{"formula": "LiAu₂Al", "sg": "Fm3̄m", "xc": "PET-OMAD-S (machine-learned potential)", "longitudinal sound velocity vl (polycrystalline) [km s⁻¹]": 3.561, "transverse elastic wave velocity in the polycrystal [km s⁻¹]": 1.741, "Debye temperature from elastic constants [K]": 236.4}